Computed values

r2SCAN run on rutile SnO2 in P42/mnm, interstitial Fe finished: nearest-neighbour distance d_NN of Fe (neighbour: O), charge +2 = 1.91 angstrom